Computed values

Crystal & System & Theory & Remark & Excess stress per face along the cell's 3.19 Å edge (positive if tensile) [N/m] & Excess stress per face perpendicular to the cell's 3.19 Å edge (positive if tensile) [N/m] & Magnitude of the shear excess stress per face along the cell's 3.19 Å edge [N/m] \\
\hline
a free-standing (0001) film of 4 cation layers cut from wurtzite (P63mc) GaN & bare, faces named by its polarization as cut & r2SCAN+rVV10 & not checked against measurements; the film left that phase as it relaxed, and what it became depends on the search & -8.34 & -8.35 & 0.01 \\